Simulation summary

Pb₃SrSe₄ in Cmmm by DD-RSH-CAM+SOC -> calculated energy gap 0.4 eV
ZnCdS₂ in P6₃mc by DSH -> calculated energy gap 2.9 eV
MgKSb in P4/nmm by evGW0@r2SCAN -> calculated energy gap 2.4 eV
3R-CuLaO₂, +2.4% biaxial strain in the (0001) plane by DD-r2SCANH -> calculated energy gap 4.5 eV
W₂BaK₂O₈ in R3̄m by HISS -> calculated energy gap 7.3 eV
GaIn₃TeS₃ in Pm, +0.5% biaxial strain in the (001) plane by revM06 -> calculated energy gap 3.1 eV
HfTeSe2S2 in P-1 by DFT-r2SCAN -> calculated energy gap 0.9 eV
Al₃InPAs₃ in Pmm2, at 2 GPa by TASK -> calculated energy gap 2.2 eV
Al₄In₃P₆As in R3m by DFT-HSE06 -> calculated energy gap 1.9 eV
La3SnO in Pm-3m by HSE12s -> calculated energy gap 0.0 eV
Pb₄SrBaAs₄ in P2/m by DFT-HSE06 (remark: doubtful: the gap is so narrow that the bands may be crossed or inverted) -> calculated energy gap 0.1 eV
CrCuTe4 in P2/m, +3% biaxial strain in the (100) plane, other dimensions held by HSEsol -> calculated energy gap 0.0 eV